DFT results

hexagonal Ti4AlC2Sb in #187 | r²SCAN | wavelength of the dip in reflectivity: 460 nm | reflectivity at the dip wavelength: 38 %
tetragonal Ca2AuSn in #123 | r²SCAN | wavelength of the dip in reflectivity: 400 nm | reflectivity at the dip wavelength: 40 %